{"compound": "MgTaCu4", "space_group": "F-43m, No. 216", "system": "ε_biax = +1.5% in the (001) plane", "method": "EAM (force field)", "V/N [Å^3/atom]": 14.6}
{"compound": "TiVWCo9", "space_group": "R3m, No. 160", "method": "DFT-r2SCAN", "V/N [Å^3/atom]": 11.0}
{"compound": "CaSbO3", "space_group": "C2/m, No. 12", "method": "DFT-HSE06", "V/N [Å^3/atom]": 13.5}
{"compound": "KNaSr2Cl6", "space_group": "R3", "system": "-1.6% biaxial strain in the (10-10) plane", "method": "DFT-PBEsol", "V/N [Å^3/atom]": 30.0}